cobalt [P6<sub>3</sub>/mmc], in uniaxial strain normal to (11-20), lateral lattice held
functional: GGA-PBEsol
remark: past the first instability in PBEsol
magnetic moment per 2-atom cell at 60% tensile strain: 3.81 μB